Simulation summary

MACE-MPA-0 (machine-learned potential) run on orthorhombic Pb₂RuSnO₆ [Pmm2] finished: lowest ω_opt(Γ) (< 0 if imaginary) = -39.67 1/cm
SevenNet-l3i5 (machine-learned potential) run on rhombohedral Cu₂Cl₃ [R-3c] finished: lowest ω_opt(Γ) (< 0 if imaginary) = -45.84 1/cm
DFT-LDA run on GeSi2 [I-4m2] finished: lowest ω_opt(Γ) (< 0 if imaginary) = 94.23 1/cm
DFT (PBEsol) run on cubic In₂O₃ finished: lowest ω_opt(Γ) (< 0 if imaginary) = 94.67 1/cm, double refraction (ne − no) = 0.000
DFT-LDA run on tetragonal Zr₂AsN₂ [I4/mmm], at 2 GPa finished: lowest ω_opt(Γ) (< 0 if imaginary) = 44.95 1/cm
SevenNet-l3i5 (machine-learned potential) run on Pr2AuO4 [I4/mmm] finished: lowest ω_opt(Γ) (< 0 if imaginary) = -93.58 1/cm
PET-MAD-S 1.6 (machine-learned potential) run on ThGeTe [I4/mmm] finished: lowest ω_opt(Γ) (< 0 if imaginary) = 27.70 1/cm
PET-OMAD-S (machine-learned potential) run on orthorhombic Sr₃PSb [Pmm2] finished: lowest ω_opt(Γ) (< 0 if imaginary) = 61.28 1/cm
SevenNet-l3i5 (machine-learned potential) run on CuAl2Se4 [Fd-3m] finished: lowest ω_opt(Γ) (< 0 if imaginary) = 76.85 1/cm
DFT (PBEsol) run on anhydrite (CaSO₄) [Cmcm], -3% biaxial strain in the (010) plane finished: lowest ω_opt(Γ) (< 0 if imaginary) = 46.22 1/cm, relative permittivity εr (electronic contribution, averaged over directions) = 2.803, directionally averaged long-wavelength refractive index = 1.674 [experimental value: unstrained CaSO4 (anhydrite, Cmcm): electronic permittivity = 2.5 (polycrystal, optical frequencies), refractive index = 1.575 (at 589 nm, single value)]
PET-MAD-S 1.6 (machine-learned potential) run on Zn2SeTe [R3m] finished: lowest ω_opt(Γ) (< 0 if imaginary) = 52.32 1/cm
DFT (PBEsol) run on hexagonal HgZn [P-6m2] finished: lowest ω_opt(Γ) (< 0 if imaginary) = 76.45 1/cm